{"compound": "GaBr (gallium(I) bromide)", "space_group": "#63", "method": "HSE06 hybrid DFT", "computed direct gap Eg^dir [eV]": 2.02}
{"compound": "Dy1 O6 Pb2 Ta1", "space_group": "#14", "method": "HSE06 hybrid DFT", "remark": "4f levels left out", "computed direct gap Eg^dir [eV]": 3.94}
{"compound": "Hf2 N2 O1", "space_group": "#165", "method": "r2SCAN meta-GGA", "computed direct gap Eg^dir [eV]": 2.99}
{"compound": "As4 Ga3 Ge5 K1 La2 O2", "space_group": "#6", "method": "HSE06 hybrid DFT", "computed direct gap Eg^dir [eV]": 0.71, "density ρ [g/cm^3]": 5.23, "energy above the convex hull of competing phases [meV per atom]": 2}